## α-Al2O3 [R-3c], C on Al's site next to Zn on Al's site, charge +1, spin 1/2, about C1 symmetry, nucleus: O with 3 Al at 1.77 to 1.87 Å, 2.58 Å from the atom with the most spin
DD-PBE0 on HSE06 geometries results
isotropic hyperfine parameter a for ¹⁷O: -9.76 MHz
¹⁷O anisotropic hfi parameter (A∥ − a)/2: -5.93 MHz
¹⁷O NQCC: 3.87 MHz
Voronoi spin population of the atom: 0.031 electrons

## ordered Hf0.5Zr0.5O2 [Pc], Mn on the Hf site, polar orthorhombic phase, Hf and Zr in alternate (001) planes, charge 0, spin 3/2, about C1 symmetry, nucleus: O with 1 Mn at 1.85 Å and 2 Zr at 2.06 to 2.23 Å, 1.85 Å from the atom with the most spin
r²SCAN on HSE06 geometries results
remark: in a test radical the isotropic part was over 25% off the all-electron value
isotropic hyperfine parameter a for ¹⁷O: -2.76 MHz
¹⁷O anisotropic hfi parameter (A∥ − a)/2: 4.09 MHz

## monoclinic ZrO2, C-Sc pair (C_O–Sc_Zr), charge +1, spin 1, on the O site with 3 Zr at a mean 2.09 Å, about C1 symmetry, nucleus: O with 3 Zr at 2.04 to 2.13 Å, 2.74 Å from the atom with the most spin
DD-PBE0 on HSE06 geometries results
isotropic hyperfine parameter a for ¹⁷O: -8.02 MHz
¹⁷O anisotropic hfi parameter (A∥ − a)/2: -3.39 MHz
¹⁷O NQCC: -0.65 MHz
Voronoi spin population of the atom: 0.045 electrons

## rutile (TiO2), Co on the Ti site, charge +1, spin 1, about C1 symmetry, nucleus: O with 3 Ti at 1.93 to 1.98 Å, 2.81 Å from the atom with the most spin
r²SCAN on HSE06 geometries results
remark: this charge is never the stable one; in a test radical the isotropic part was over 25% off the all-electron value
isotropic hyperfine parameter a for ¹⁷O: -2.39 MHz
¹⁷O anisotropic hfi parameter (A∥ − a)/2: -1.96 MHz

## baddeleyite-type HfO2, Sc-Sc pair (Sc_Hf–Sc_Hf), charge -1, spin 1/2, about C1 symmetry, nucleus: O with 3 Hf at 2.04 to 2.18 Å, 2.71 Å from the atom with the most spin
PBEsol on HSE06 geometries results
remark: this charge is never the stable one
isotropic hyperfine parameter a for ¹⁷O: -7.26 MHz
¹⁷O anisotropic hfi parameter (A∥ − a)/2: -11.7 MHz
Voronoi spin population of the atom: 0.074 electrons

## β-Ga2O3 [C2/m], Be on Ga's site next to Ge on Ga's site, charge +1, spin 1/2, on the Ga site with 4 O at a mean 1.84 Å and the Ga site with 4 O at a mean 1.84 Å, about C1 symmetry, nucleus: O with 1 Be at 1.90 Å and 2 Ga at 2.09 to 2.12 Å, with the most spin
DD-PBE0 on HSE06 geometries results
isotropic hyperfine parameter a for ¹⁷O: -54.3 MHz
¹⁷O anisotropic hfi parameter (A∥ − a)/2: -134 MHz
¹⁷O NQCC: -14.3 MHz
Voronoi spin population of the atom: 0.923 electrons

## tetragonal GeO2, Cr on the Ge site, charge 0, spin 1, about D2h symmetry, nucleus: O with 3 Ge at 1.88 to 1.91 Å, 3.92 Å from the atom with the most spin, mean of 8 alike
PBEsol on HSE06 geometries results
isotropic hyperfine parameter a for ¹⁷O: -0.53 MHz
¹⁷O anisotropic hfi parameter (A∥ − a)/2: -0.14 MHz
¹⁷O NQCC: 7.76 MHz
Voronoi spin population of the atom: 0.000 electrons

## zircon-type HfSiO4, Al-P pair (Al_Si–P_Si), charge -1, spin 1/2, about C1 symmetry, nucleus: O with 1 P at 1.68 Å and 2 Hf at 2.12 to 2.20 Å, 1.68 Å from the atom with the most spin
PBEsol on HSE06 geometries results
remark: this charge is never the stable one
isotropic hyperfine parameter a for ¹⁷O: -131 MHz
¹⁷O anisotropic hfi parameter (A∥ − a)/2: -24.8 MHz
¹⁷O NQCC: -4.04 MHz
Voronoi spin population of the atom: 0.162 electrons

## rock-salt MgO, Li-Na pair (Li_Mg–Na_Mg), charge 0, spin 1, about C2v symmetry, nucleus: O with 5 Mg at 2.07 to 2.13 Å and 1 Li at 2.11 Å, 3.02 Å from the atom with the most spin, mean of 2 alike
r²SCAN on HSE06 geometries results
remark: HSE06, which gave the structure, may spread the hole too far; in a test radical the isotropic part was over 25% off the all-electron value
isotropic hyperfine parameter a for ¹⁷O: -7.36 MHz
¹⁷O anisotropic hfi parameter (A∥ − a)/2: -6.92 MHz